formula, symmetry, case, theory, remark, result, measured
In2GaP3, I-4m2, -, PET-OMAD-S (machine-learned potential), -, GH 34.20 GPa; Young's modulus (Voigt–Reuss–Hill average) 88.06 GPa; C11 122.1 GPa; C12 30.17 GPa; C13 53.74 GPa; C33 101.7 GPa, -
ordered Sn0.25Si0.75, P3m1, -1% (0001) biaxial strain, GFN1-xTB (tight binding), -, "E(ε) − E(0) 2.176 meV atom⁻¹; average in-plane normal stress (+ tensile, − compressive) -1.492 GPa", -
MoB2, P63/mmc, -, GGA-PBEsol, -, C33 888.9 GPa; C44 259.5 GPa; Hill-averaged Poisson ratio 0.195; polycrystalline longitudinal elastic wave velocity vl 9.342 km/s; polycrystalline transverse sound velocity 5.751 km/s; θD from the mean sound velocity 895.4 K, "MoB2 (phase not stated): Debye temperature 534 K (calorimetric, low-temperature heat capacity)"
antiperovskite Lu3InN, Pm-3m, -, PET-OMAD-S (machine-learned potential), without LO-TO splitting, highest Γ-point phonon frequency 402 cm-1, -